Within rev-vdW-DF2//r²SCAN+rVV10, H2 adsorbed on amorphous SiO2 with 4.1 OH per nm², carrying the product of O-H* + MoOF4 → O-MoOF3* + HF (1.45 nm² cell) (remark: not checked against measurements; one patch of a glass that a learned potential made; the slab has a lower form) is found to have a molecular E_ads, negative for exothermic adsorption of -0.11 eV.